Simulation summary

Calculations on Sr2CaAlN3 in P4/mmm with SevenNet-l3i5 (machine-learned potential) yield a shear modulus (Hill average) of 29.47 GPa, a Young's modulus (Hill average) of 76.73 GPa, an elastic constant C11 of 111.2 GPa, an elastic constant C12 of 28.84 GPa, an elastic constant C13 of 54.30 GPa and an elastic constant C33 of 83.44 GPa.
Calculations on Li2BaO2 in P-3m1 with MACE-MPA-0 (machine-learned potential) yield a shear modulus (Hill average) of 28.74 GPa, a Young's modulus (Hill average) of 74.88 GPa, an elastic constant C11 of 81.64 GPa, an elastic constant C12 of 39.14 GPa, an elastic constant C13 of 47.11 GPa and an elastic constant C33 of 176.4 GPa.
Calculations on AgCuAl<sub>2</sub>O<sub>4</sub> in P-6m2 with PBEsol yield a shear modulus (Hill average) of 70.60 GPa, a Young's modulus (Hill average) of 187.0 GPa, an elastic constant C11 of 302.9 GPa, an elastic constant C12 of 82.78 GPa and an elastic constant C13 of 83.99 GPa.
Calculations on SnPb<sub>2</sub>O<sub>6</sub> in C2/m with PBEsol yield a shear modulus (Hill average) of 30.64 GPa, a Young's modulus (Hill average) of 82.17 GPa, a highest zone-centre vibration of the computed cell of 669.4 cm⁻¹, an energy of mixing from PbO2 and SnO2 in the C2/m structure of 3.833 meV/atom, a Poisson's ratio (Hill average) of 0.341 and a longitudinal speed of sound in a polycrystal of 3.928 km/s.
With PBEsol, we obtain for ordered Ta<sub>0.5</sub>Nb<sub>0.5</sub>CoSi<sub>0.5</sub>Ge<sub>0.5</sub> in I-4 a shear modulus (Hill average) of 113.0 GPa, a Young's modulus (Hill average) of 287.0 GPa, a highest zone-centre vibration of the computed cell of 363.6 cm⁻¹, an energy of mixing from TaNbCo2Si2 and TaNbCo2Ge2 in the P-4m2 structure of -1.159 meV/atom, a Poisson's ratio (Hill average) of 0.270 and a longitudinal speed of sound in a polycrystal of 6.220 km/s.
Calculations on B<sub>3</sub>N<sub>2</sub>P in I-4m2 with PET-MAD-S 1.6 (machine-learned potential) yield a shear modulus (Hill average) of 210.1 GPa, a Young's modulus (Hill average) of 493.2 GPa, an elastic constant C11 of 419.1 GPa, an elastic constant C12 of 75.64 GPa, an elastic constant C13 of 201.5 GPa and an elastic constant C33 of 560.9 GPa.
With PET-OMAD-S (machine-learned potential), we obtain for BaPt<sub>2</sub>Zn<sub>2</sub> in I4/mmm a shear modulus (Hill average) of 28.46 GPa, a Young's modulus (Hill average) of 77.58 GPa, an elastic constant C11 of 133.9 GPa, an elastic constant C12 of 56.53 GPa, an elastic constant C13 of 86.11 GPa and an elastic constant C33 of 130.0 GPa.
Calculations on Ti<sub>2</sub>CSi in Imm2 with PBEsol yield a shear modulus (Hill average) of 93.35 GPa, a Young's modulus (Hill average) of 241.1 GPa, a Poisson's ratio (Hill average) of 0.291, a longitudinal speed of sound in a polycrystal of 8.213 km/s, a transverse speed of sound in a polycrystal of 4.457 km/s and an elastic Debye temperature of 646.7 K.
With rVV10, we obtain for ordered GaBr<sub>0.25</sub>Cl<sub>0.75</sub> in Cm a shear modulus (Hill average) of 10.40 GPa, a Young's modulus (Hill average) of 26.14 GPa, a highest zone-centre vibration of the computed cell of 292.2 cm⁻¹, an energy of mixing from GaCl and GaBr in the Cmcm structure of 2.748 meV/atom and a Poisson's ratio (Hill average) of 0.257.
With PET-OMat-S (machine-learned potential), we obtain for Nb<sub>2</sub>WTiC<sub>4</sub> in P3m1 (remark: doubtful: the cell is unstable against strain in DFT) a shear modulus (Hill average) of 101.2 GPa, a Young's modulus (Hill average) of 270.3 GPa, an elastic constant C11 of 456.2 GPa, an elastic constant C12 of 167.2 GPa, an elastic constant C13 of 149.0 GPa and an elastic constant C33 of 642.0 GPa.
Calculations on PtSiO<sub>3</sub> in C2/m with rVV10 yield a shear modulus (Hill average) of 22.68 GPa, a Young's modulus (Hill average) of 59.86 GPa, a highest zone-centre vibration of the computed cell of 849.7 cm⁻¹ and a Poisson's ratio (Hill average) of 0.319.
Calculations on FeAu<sub>7</sub> in Fm-3m with EAM (force field) (remark: not the ground state) yield a shear modulus (Hill average) of 38.71 GPa, a Young's modulus (Hill average) of 108.3 GPa, an elastic constant C11 of 206.3 GPa, an elastic constant C12 of 163.4 GPa, an elastic constant C44 of 57.41 GPa and a Poisson's ratio (Hill average) of 0.399.
With PET-MAD-S 1.6 (machine-learned potential), we obtain for KLiCdS<sub>2</sub> in I-4m2 a shear modulus (Hill average) of 8.40 GPa, a Young's modulus (Hill average) of 22.82 GPa, an elastic constant C11 of 65.57 GPa, an elastic constant C12 of 6.88 GPa, an elastic constant C13 of 12.49 GPa and an elastic constant C33 of 47.66 GPa.
With Stillinger-Weber (force field), we obtain for Hg<sub>2</sub>ZnCd<sub>3</sub>Se<sub>6</sub> in P1 a shear modulus (Hill average) of 26.62 GPa, a Young's modulus (Hill average) of 68.83 GPa, a highest zone-centre vibration of the computed cell of 296.1 cm⁻¹, an energy of mixing from HgZn2Se3 and HgCd2Se3 in the Cc structure of 4.044 meV/atom, a Poisson's ratio (Hill average) of 0.293 and a longitudinal speed of sound in a polycrystal of 3.722 km/s.
With MACE-MPA-0 (machine-learned potential), we obtain for CuAg<sub>2</sub>SbTe<sub>4</sub> in Cmmm a shear modulus (Hill average) of 17.02 GPa, a Young's modulus (Hill average) of 46.00 GPa, a highest zone-centre vibration of the computed cell of 120.1 cm⁻¹, a Poisson's ratio (Hill average) of 0.351, a longitudinal speed of sound in a polycrystal of 3.172 km/s and a transverse speed of sound in a polycrystal of 1.520 km/s.
Calculations on ordered Cd<sub>0.25</sub>Hg<sub>0.25</sub>Zn<sub>0.5</sub>Se in P3m1 with Stillinger-Weber (force field) yield a shear modulus (Hill average) of 26.54 GPa, a Young's modulus (Hill average) of 69.35 GPa, an elastic constant C11 of 106.3 GPa, an elastic constant C12 of 45.24 GPa, an elastic constant C13 of 36.86 GPa and an elastic constant C33 of 90.69 GPa.
With optPBE-vdW, we obtain for cubic perovskite BaSiO<sub>3</sub> a shear modulus (Hill average) of 123.1 GPa, a Young's modulus (Hill average) of 300.3 GPa, an elastic constant C11 of 254.1 GPa, an elastic constant C12 of 141.1 GPa and an elastic constant C44 of 205.8 GPa.
Calculations on CaBi<sub>2</sub>ZrO<sub>6</sub> in R-3 with MACE-MPA-0 (machine-learned potential) yield a shear modulus (Hill average) of 45.50 GPa, a Young's modulus (Hill average) of 116.2 GPa, an elastic constant C11 of 161.8 GPa, an elastic constant C12 of 77.36 GPa, an elastic constant C13 of 40.41 GPa and an elastic constant C33 of 146.6 GPa.
Calculations on LaInO<sub>3</sub> in P2<sub>1</sub>/m with PBEsol yield a shear modulus (Hill average) of 40.97 GPa, a Young's modulus (Hill average) of 106.6 GPa, a Poisson's ratio (Hill average) of 0.301, a longitudinal speed of sound in a polycrystal of 4.808 km/s and a transverse speed of sound in a polycrystal of 2.563 km/s.
Calculations on Cs<sub>2</sub>RbGaF<sub>6</sub> in C2/m with PBEsol yield a shear modulus (Hill average) of 14.35 GPa, a Young's modulus (Hill average) of 38.11 GPa, a highest zone-centre vibration of the computed cell of 514.4 cm⁻¹, an energy of mixing from Rb3GaF6 and Cs3GaF6 in the P-1 structure of -20.90 meV/atom, a Poisson's ratio (Hill average) of 0.328 and a longitudinal speed of sound in a polycrystal of 3.464 km/s.
Calculations on MgHfIrTl in F-43m with PET-OMAD-S (machine-learned potential) yield a shear modulus (Hill average) of 20.48 GPa, a Young's modulus (Hill average) of 58.55 GPa, an elastic constant C11 of 139.3 GPa, an elastic constant C12 of 137.7 GPa, an elastic constant C44 of 64.41 GPa and a Poisson's ratio (Hill average) of 0.429.
With PBEsol, we obtain for NaTlFe<sub>2</sub>S<sub>4</sub> in C2 a shear modulus (Hill average) of 9.87 GPa, a Young's modulus (Hill average) of 26.61 GPa, a largest spin moment on one atom of 2.266 μB, a Poisson's ratio (Hill average) of 0.348, a longitudinal speed of sound in a polycrystal of 3.031 km/s and a transverse speed of sound in a polycrystal of 1.462 km/s.
Calculations on RhPtNiAl<sub>3</sub> in P4mm with PET-OMAD-S (machine-learned potential) yield a shear modulus (Hill average) of 56.50 GPa, a Young's modulus (Hill average) of 153.2 GPa, an elastic constant C11 of 222.5 GPa, an elastic constant C12 of 147.0 GPa, an elastic constant C13 of 165.2 GPa and an elastic constant C33 of 194.3 GPa.
Calculations on TiV<sub>2</sub>C in Cmcm with SevenNet-l3i5 (machine-learned potential) (remark: doubtful: it relaxed to a cell whose proportions differ from the given one's by over 8%) yield a shear modulus (Hill average) of 71.69 GPa, a Young's modulus (Hill average) of 193.4 GPa, a Poisson's ratio (Hill average) of 0.349, a longitudinal speed of sound in a polycrystal of 7.250 km/s, a transverse speed of sound in a polycrystal of 3.493 km/s and an elastic Debye temperature of 519.0 K.
Calculations on TaCo2P2 in P-3m1 with MACE-MPA-0 (machine-learned potential) yield a shear modulus (Hill average) of 77.23 GPa, a Young's modulus (Hill average) of 202.7 GPa, an elastic constant C11 of 238.9 GPa, an elastic constant C12 of 125.9 GPa, an elastic constant C13 of 141.2 GPa and an elastic constant C33 of 363.3 GPa.
With PET-OMat-S (machine-learned potential), we obtain for HfTiSi in I4/mmm a shear modulus (Hill average) of 70.37 GPa, a Young's modulus (Hill average) of 179.6 GPa, an elastic constant C11 of 184.7 GPa, an elastic constant C12 of 120.5 GPa, an elastic constant C13 of 82.81 GPa and an elastic constant C33 of 263.4 GPa.
With PET-MAD-S 1.6 (machine-learned potential), we obtain for Sc<sub>2</sub>Pd<sub>2</sub>CuAu in Amm2 a shear modulus (Hill average) of 38.77 GPa, a Young's modulus (Hill average) of 103.8 GPa, a Poisson's ratio (Hill average) of 0.339, a longitudinal speed of sound in a polycrystal of 4.136 km/s, a transverse speed of sound in a polycrystal of 2.043 km/s and an elastic Debye temperature of 266.7 K.
With PET-OMat-S (machine-learned potential), we obtain for Zr<sub>3</sub>AlC in Pm-3m a shear modulus (Hill average) of 75.49 GPa, a Young's modulus (Hill average) of 190.1 GPa, an elastic constant C11 of 244.2 GPa, an elastic constant C12 of 75.20 GPa, an elastic constant C44 of 70.01 GPa and a Poisson's ratio (Hill average) of 0.259.
Calculations on half-Heusler HfCoBi in F-43m with PET-OMat-S (machine-learned potential) yield a shear modulus (Hill average) of 68.79 GPa, a Young's modulus (Hill average) of 173.1 GPa, an elastic constant C11 of 241.2 GPa, an elastic constant C12 of 58.60 GPa, an elastic constant C44 of 56.84 GPa and a Poisson's ratio (Hill average) of 0.259.
With PET-OMat-S (machine-learned potential), we obtain for TiCuZn in P4mm a shear modulus (Hill average) of 31.83 GPa, a Young's modulus (Hill average) of 86.63 GPa, an elastic constant C11 of 112.2 GPa, an elastic constant C12 of 98.99 GPa, an elastic constant C13 of 95.52 GPa and an elastic constant C33 of 132.3 GPa.
With SevenNet-l3i5 (machine-learned potential), we obtain for MoW3O8 in Pm-3m a shear modulus (Hill average) of 53.87 GPa, a Young's modulus (Hill average) of 152.8 GPa, a highest zone-centre vibration of the computed cell of 642.9 cm⁻¹, a Poisson's ratio (Hill average) of 0.418, a longitudinal speed of sound in a polycrystal of 6.270 km/s and a transverse speed of sound in a polycrystal of 2.349 km/s.
With GFN1-xTB (tight binding), we obtain for Al<sub>6</sub>NP<sub>5</sub> in Pmm2 a shear modulus (Hill average) of 37.17 GPa, a Young's modulus (Hill average) of 95.00 GPa, a Poisson's ratio (Hill average) of 0.278, a Vickers hardness (empirical estimate) of 5.612 GPa, a longitudinal speed of sound in a polycrystal of 7.250 km/s and a transverse speed of sound in a polycrystal of 4.020 km/s.